With r2SCAN+rVV10, we obtain for hexagonal cadmium sulfide (11-20) on cubic beryllium sulfide (110) a work of separation of 0.327 J/m², a shortest distance across of 2.14 Å and an interface dipole of -0.401 eV.
With r2SCAN+rVV10, we obtain for α-W (100) on α-Al (100) a work of separation of 4.85 J/m², a shortest distance across of 2.64 Å and a contact potential of 0.107 eV.
Calculations on cubic sodium chloride (100) on orthorhombic barium metaniobate (001), lattice match 2 with r2SCAN+rVV10 yield a work of separation of 0.648 J/m², a shortest distance across of 2.38 Å and an interface dipole of -0.473 eV.
Calculations on rhombohedral cadmium chloride (0001) on cubic germanium (100), lattice match 2 with r2SCAN+rVV10 yield a work of separation of 0.187 J/m², a shortest distance across of 3.38 Å and an interface dipole of -0.312 eV.